Crystal & Case & Method & Remark & ⁷¹Ga quadrupole coupling C_Q (eQV_zz/h) [MHz] & EFG asymmetry parameter η \\
\hline
amorphous InGaZnO_x (In/Ga/Zn molar ratio 2/1/2) & Ga atom (neighbours O at 1.81, 1.82 and 1.93 Å; H at 1.60 Å; nearest metal Ga at 3.05 Å; 1.6 Å from the defect) at an O vacancy holding one H (charge +1; as H on metal; the missing O was bonded to 1 In, 1 Ga and 1 Zn; nearest metals Ga at 1.7 Å, In at 2.3 Å, Zn at 2.4 Å, In at 3.3 Å and Zn at 3.3 Å) & r2SCAN & such values missed their lab check; a learned potential made the glass & 23.8 & 0.49 \\
amorphous Ga-Zn-O with Ga:Zn = 5:1 & Ga atom (bonded to 5 O at 1.85 to 2.05 Å), quenched, defect-free, sample ID 5 & r2SCAN & such values missed their lab check; a learned potential made the glass & -17.8 & 0.08 \\